DFT results

AsOF (space group Pnma) | SevenNet-0+D3(BJ) (machine-learned potential) | ΔE relative to P21 29.12 meV/atom
M-yttrium tantalate (space group C2/c, no. 15) | DFT (PBEsol) | ΔE relative to P21 -55.87 meV/atom